Computed values

Q: What does r2SCAN+rVV10 give for the reaction Ge-Se + HCl → Ge-Cl + H-Se of one molecule with one Ge-Se bond in a-GeSe (at one 2.43 Å bond picked as typical, with the attacked Ge bonded to 2 Se and 1 Ge, and the leaving Se to 2 Ge at an angle of 104° to the bond, in the product) (remark: a learned potential made the glass; the attacked bond doesn't fully break)?
A: The distance from the attacked Ge to the leaving Se is 2.62 Å, the distance from the attacked Ge to the molecule's Cl is 2.38 Å, the distance from the molecule's Cl to the transferred H is 2.99 Å and the distance from the leaving Se to the transferred H is 1.49 Å.

Q: What does r2SCAN+rVV10 give for a gain peak (mostly the rock of CH3 bonded to N; the 2nd highest in wavenumber of 3 such) in the infrared difference spectrum (after less before, reacting groups only, field normal to the surface, 20 cm-1 line width) of the step SiMe3(NMe2) → SiMe3* + NMe2* on pristine m-ZrO2(-111) surface (computational cell 1.3 nm² in area) (remark: such values missed their lab check in r2SCAN+rVV10; the product may have lower forms)?
A: The harmonic wavenumber is 1121 cm-1.

Q: What does DFT (PBEsol) give for the band of the symmetric As-H stretch of AsH2 bonded to Si (one mode per cell) at the reacting site after the step AsH3(g) → AsH2* + H* (at the two atoms of one dimer (bare Si and bare Si)) on clean Si0.75Ge0.25(001)-2×1 (2.4 nm² cell) (remark: the product may have lower forms)?
A: The mean length of the stretching bonds is 1.538 Å.

Q: What does r2SCAN+rVV10 give for a gain peak (mostly the Si-H stretch of SiH bonded to three Ru) in the infrared difference spectrum (after less before, reacting groups only, field normal to the surface, 20 cm-1 line width) of the step SiH3(NiPr2) → SiH3* + NiPr2* on bare Ru(0001) surface (computational cell 1.0 nm² in area) (remark: not checked against measurements; the product may have lower forms)?
A: The infrared intensity gained (per cell, as that of one line of the same height) is 23 km/mol.